Calculations on Al$_{5}$Ni (space group P$\bar{3}$m1) with MEAM (force field) yield a lowest zone-center optical phonon frequency (negative if imaginary) of 76.52 cm-1. With PBEsol, we obtain for ZnCuNiY (space group R3m) a lowest zone-center optical phonon frequency (negative if imaginary) of 96.72 cm-1. With PET-MAD-S 1.6 (machine-learned potential), we obtain for LaRb$_{2}$CsF$_{6}$ (space group C2/m) a lowest zone-center optical phonon frequency (negative if imaginary) of -33.19 cm-1. Calculations on LaSr$_{2}$Te$_{3}$ (space group P$\bar{3}$m1) with PBEsol yield a lowest zone-center optical phonon frequency (negative if imaginary) of 65.75 cm-1. With PBEsol, we obtain for Zn$_{4}$Cu$_{2}$La (space group I4/mmm) a lowest zone-center optical phonon frequency (negative if imaginary) of 83.46 cm-1. With r2SCAN, we obtain for Ni$_{3}$Pd (space group C2/m) a lowest zone-center optical phonon frequency (negative if imaginary) of -123.7 cm-1. With PBEsol, we obtain for Ga$_{2}$InSc$_{2}$N$_{5}$ (space group C2/m) a lowest zone-center optical phonon frequency (negative if imaginary) of -63.81 cm-1, a mean clamped-ion dielectric constant of 9.322 and an isotropically averaged refractive index n(λ → ∞) of 3.053. With SevenNet-0 (machine-learned potential), we obtain for Ni$_{5}$Si (space group P$\bar{6}$2m) a lowest zone-center optical phonon frequency (negative if imaginary) of 124.8 cm-1.